crystal	symmetry	method	result
La6Co13Sb	I4/mcm, #140	r2SCAN meta-GGA	states at the Fermi level per eV per atom of its element (La 5d) 0.50; states at the Fermi level per eV per atom of its element (La 4f) 0.059; states at the Fermi level per eV per atom of its element (Co 3d) 0.70; states at the Fermi level per eV per atom of its element (Sb 5s) 0.013; states at the Fermi level per eV per atom of its element (Sb 5p) 0.11
TlCuOsCl6	C2	r2SCAN+rVV10	field gradient Vzz (Tl) -7.85 ×10²¹ V/m²; field gradient's asymmetry (Tl) 0.14; field gradient Vzz (Cu) -8.52 ×10²¹ V/m²; field gradient's asymmetry (Cu) 0.04; quadrupole coupling size (Cu) 45.3 MHz; highest NQR line (Cu) 22.7 MHz
Fe6Ge2Si	P-62m, #189	r2SCAN meta-GGA	volume 12 Å³/atom
GaRuF6	R-3, #148	r2SCAN meta-GGA	elastic constant (C15) -10.3 GPa
Rh3Sn	I4/mmm, #139	r2SCAN meta-GGA	volume 15 Å³/atom
Zr3Pd12Ag	P4/mmm	r2SCAN meta-GGA	mean Bader charge (Zr) 1.81 e; mean Bader charge (Pd) -0.46 e; mean Bader charge (Ag) 0.11 e
Mg2Pd2Si	C2/c, #15	r2SCAN meta-GGA	colour CIELAB (L*) 82; colour CIELAB (a*) -1; colour CIELAB (b*) 4; colour CIELAB (C*) 4
CrCmO4	I4122, #98	r2SCAN+U	nearest neighbours (Cr–O) 1.70 Å; nearest neighbours (Cm–O) 2.38 Å
W3Cr3B4	Amm2, #38	r2SCAN meta-GGA	mean Bader basin volume (W) 13.0 Å³; mean Bader basin volume (Cr) 9.4 Å³; mean Bader basin volume (B) 8.8 Å³
ScPt6Sn	P4/mmm, #123	r2SCAN meta-GGA	states at the Fermi level 0.52 per eV per atom
CsCl-type CaO	-	r2SCAN meta-GGA	distance to the next valence band 1.94 eV
Zn3InAlO6	R3m, #160	r2SCAN + spin-orbit coupling	valence spin splitting 0.00 meV; conduction spin splitting 0.00 meV